Compound, Space group, Case, Method, ΔE_f [eV atom⁻¹]
Ni2CoWMoSi4, C2, "C2 configuration, 100% heteroatomic pairs", r2SCAN, -0.07